DFT results

## DyTlSeTe [R3m]
DFT (PBE) results
mean Fermi velocity ⟨vF⟩: 0.723 10⁵ m/s
highest spin moment of any atom: 4.717 μ_B

## L11 CuPt [R-3m]
DFT (LDA) results
mean Fermi velocity ⟨vF⟩: 7.548 10⁵ m/s

## NaIn₃ [Pm3̄m], constrained to the NaPb₃ lattice
DFT (PBEsol) results
remark: doubtful
mean Fermi velocity ⟨vF⟩: 10.02 10⁵ m/s

## TiCo2Be [Fm-3m], +0.75% biaxial strain in the (110) plane
DFT (PBEsol) results
mean Fermi velocity ⟨vF⟩: 3.284 10⁵ m/s
strain energy Es: 1.267 meV atom⁻¹
mean in-plane stress σ∥ (positive = tensile): 2.867 GPa

## Hg₃Zn [I4/mmm]
DFT (r2SCAN) results
remark: doubtful
mean Fermi velocity ⟨vF⟩: 12.56 10⁵ m/s

## CsCl-type LiPd [Pm-3m]
WC results
remark: doubtful
mean Fermi velocity ⟨vF⟩: 7.426 10⁵ m/s

## InGaP₂ [R3̄m]
LAK results
remark: doubtful
mean Fermi velocity ⟨vF⟩: 6.461 10⁵ m/s

## InAl₂ [I4/mmm], 8 GPa
r2SCAN+rVV10 results
remark: doubtful
mean Fermi velocity ⟨vF⟩: 12.28 10⁵ m/s